Formula, System, Theory, ΔE_mix vs. isostructural 2D Hf2ZrS5Te and 2D Hf2ZrSe5Te [meV per atom]
Hf2ZrSe3S2Te, sheet, GGA-PBE, -2.634